Formula & Space group & Theory & Absorption of a small sphere in water (400 to 700 nm) [μm²/μm³] & Absorption of a small sphere in water (700 to 1350 nm) [μm²/μm³] \\
\hline
NiIn3Sn & C2/m & DFT-r2SCAN & 9.9 & 2.8 \\